- hydroxylated (-111)-oriented monoclinic HfO2 surface with 2.3 × 10¹⁴ terminal and 2.3 × 10¹⁴ bridging OH per cm², gain peak (mostly the O-H stretch of OH bonded to two Hf) in the infrared difference spectrum (after less before, reacting groups only, field normal to the surface, 20 cm-1 line width) of the step O-H* + O-MoO2Cl* → (O)2MoO2* + HCl (earlier: MoO2Cl2 binds at O-H and loses Cl as HCl), cell covering 1.3 square nanometres: r2SCAN+rVV10 (remark: not checked against measurements; other bonds also changed, which the equation doesn't show; the product may have lower forms) IR intensity gain per cell, expressed as a single line of equal peak height 33 km/mol
- alpha-cristobalite SiO2 (101) surface carrying 4.9 × 10¹⁴ single silanols/cm², gain peak (mostly the Si-O stretch of O bonded to Hf and Si) in the infrared difference spectrum (after less before, reacting groups only, field normal to the surface, 20 cm-1 line width) of the step O-HfCl3* + H → O-HfCl2* + HCl (earlier: HfCl4 binds at O-H and loses Cl as HCl), cell covering 1.6 square nanometres: r2SCAN+rVV10 (remark: not checked against measurements; the product may have lower forms) IR intensity gain per cell, expressed as a single line of equal peak height 150 km/mol
- otherwise hydrogen-covered silicon (110) face, gain peak (mostly the Si-H stretch of SiH2 bonded to Cl and Ge) in the infrared difference spectrum (after less before, reacting groups only, field normal to the surface, 20 cm-1 line width) of the step SiH2Cl2(g) → SiH2Cl* + Cl* (at two bonded surface atoms (bare Si and bare Ge)), cell covering 1.3 square nanometres: r2SCAN+rVV10 (remark: not checked against measurements; the product may have lower forms) IR intensity gain per cell, expressed as a single line of equal peak height 10 km/mol
- bare (0001)-oriented Ru, gain peak (mostly the symmetric C-H stretch of CH2 bonded to C and Ru) in the infrared difference spectrum (after less before, reacting groups only, field normal to the surface, 20 cm-1 line width) of the step Pt(MeCp)Me3 → C9H15Pt* + H* (Pt(MeCp)Me3 dissociates at a C-H bond of the ring's methyl), cell covering 1.0 square nanometres: r2SCAN+rVV10 (remark: not checked against measurements; the product may have lower forms) IR intensity gain per cell, expressed as a single line of equal peak height 1.7 km/mol
- bare Mo(110), gain peak (mostly the antisymmetric C-H stretch of CH3 bonded to C; the higher in wavenumber of 2 such) in the infrared difference spectrum (after less before, reacting groups only, field normal to the surface, 20 cm-1 line width) of the step Ru(dmbd)(CO)3 → Ru(dmbd)(CO)2* + CO* (dmbd = 2,3-dimethylbutadiene), 1.1 nm² cell: r2SCAN+rVV10 (remark: not checked against measurements; the product may have lower forms) IR intensity gain per cell, expressed as a single line of equal peak height 2.4 km/mol
- (2×1)-reconstructed Ge(100) surface with each dimer atom capped by a single H, gain peak (mostly the rock of CH3 bonded to N; the 3rd highest in wavenumber of 3 such) in the infrared difference spectrum (after less before, reacting groups only, field normal to the surface, 20 cm-1 line width) of the step Ge-H* + Hf(NMe2)4 → Ge-Hf(NMe2)3* + HNMe2, cell covering 1.3 square nanometres: r2SCAN+rVV10 (remark: not checked against measurements; the product may have lower forms) IR intensity gain per cell, expressed as a single line of equal peak height 2.2 km/mol
- surface-hydroxylated α-Al2O3(0001) with bridge-bonded OH at an areal density of 15.3 nm⁻², gain peak (mostly the wag of CH2 bonded to two C) in the infrared difference spectrum (after less before, reacting groups only, field normal to the surface, 20 cm-1 line width) of the step O-H* + Ru(EtCp)2 → O-Ru(EtCp)* + EtCpH, cell covering 1.4 square nanometres: r2SCAN+rVV10 (remark: not checked against measurements; the product may have lower forms) IR intensity gain per cell, expressed as a single line of equal peak height 3.5 km/mol
- bare (111)-oriented Ir, gain peak (mostly the antisymmetric C-H stretch of CH3 bonded to Ga) in the infrared difference spectrum (after less before, reacting groups only, field normal to the surface, 20 cm-1 line width) of the step GaMe3 → GaMe2* + Me*, cell covering 1.0 square nanometres: r2SCAN+rVV10 (remark: not checked against measurements; the product may have lower forms) IR intensity gain per cell, expressed as a single line of equal peak height 4.3 km/mol
- β-Si3N4(0001) with 6.0 NH2 and 6.0 NH per nm², gain peak (mostly the antisymmetric C-H stretch of CH2 bonded to C and Si) in the infrared difference spectrum (after less before, reacting groups only, field normal to the surface, 20 cm-1 line width) of the step N-H* + Si(nPr)(OMe)3 → N-Si(nPr)(OMe)2* + MeOH, 1.5 nm² cell: r2SCAN+rVV10 (remark: not checked against measurements; the product may have lower forms) IR intensity gain per cell, expressed as a single line of equal peak height 12 km/mol